Q: What does r²SCAN+rVV10 give for a surface Cu atom (bonded to H and O; 0.9 Å below the adsorbate-free surface's top heavy atom) beside reacted SiH2(NEt2)2 (split into C8H21N2Si (on Cu and O) and H (on Cu)) on bare Cu2O(111) (coverage 0.81 per nm²) (remark: another termination may be more stable; the surface is metastable, as it has a lower form; includes a rearrangement of the slab; other products may be lower)?
A: The Cu–H bond length is 1.63 angstrom and the Cu–O bond length is 1.90 angstrom.